DFT results

Calculations on a Si dangling bond (backed by three Si, a centre of the Pb family) with added Br near the interface of model 3 of the SiO2/Si(001) interface (0.9 Å into the Si from interface 1) with r2SCAN meta-GGA (remark: one site in one model; the site was built around H, so may be tight; a lower structure may be missing; not checked against measurements) yield a passivation reaction energy referenced to molecular Br2 (E_F at Si mid-gap, negative = exothermic) of -2.17 eV and a passivation reaction energy ΔE_r (products minus reactants, HBr source, 1/2 H2 by-product, E_F at mid-gap of Si) of -1.64 eV.